Compound & Space group & Method & Result \\
\hline
LaYO$_2$CN$_2$ & P3m1, no. 156 & DFT-r2SCAN & maximum longitudinal piezoelectric stress coefficient 0.14 C/m²; absolute value of the hydrostatic piezoelectric charge coefficient 0.4 pC/N; highest thickness coupling coefficient k_t² 0.1 %; square of the largest thickness-shear coupling factor k 0.3 %; largest effective e$_{31}$ of a substrate-clamped film 0.16 C/m²; maximum thin-film energy harvesting figure of merit 0.25 GPa \\
Cu3PS4 & Pmn21 & DFT-r2SCAN & maximum longitudinal piezoelectric stress coefficient 0.23 C/m²; max. longitudinal piezo coefficient d 1.9 pC/N; maximum shear piezoelectric response d$_{shear}$ 2.5 pC/N; absolute value of the hydrostatic piezoelectric charge coefficient 0.1 pC/N; maximum g$_{33}$ over all directions 20.5 mV m/N; highest thickness coupling coefficient k_t² 0.3 % \\